First-principles data

Compound	Symmetry	System	Theory	Remark	Result
tellurantimony (Sb2Te3)	-	Be dopant on a Sb site, sublattice concentration 1/14	r2SCAN+D3(BJ)	-	length of lattice vector a 4.243 Å; lattice parameter c 31.09 Å; doped-site bond distance d_avg, averaged over the 6 nearest neighbours 3.170 Å; relative variation of the volume per atom -1.223 %
Zn2As2O7	No. 2	-	DFT-PBEsol	-	computed energy gap 1.89 eV
Zn7MgO8	No. 121	N dopant on an O site (next to 4 Zn), sublattice concentration 1/16	vdW-DF-C09	doubtful	net μ_spin per cell 0.333 Bohr magnetons; largest local magnetic moment (spin contribution) 0.150 Bohr magnetons
AlPd4Sc5	No. 123	-	DFT-r2SCAN	-	volume per atom 18.2 Å3/atom